Computed values

At the r²SCAN level, Ag2CuAsO4 (P1) shows an elastic constant (C44) of 26.1 GPa, an elastic constant (C55) of 37.2 GPa, an elastic constant (C66) of 23.7 GPa, an elastic constant (C14) of -11.9 GPa, an elastic constant (C15) of -11.3 GPa and an elastic constant (C16) of 3.1 GPa.
According to r²SCAN, Cu13 Ge2 (P1̄, no. 2) has an elastic constant (C45) of 23.6 GPa, an elastic constant (C46) of 0.0 GPa and an elastic constant (C56) of -0.4 GPa.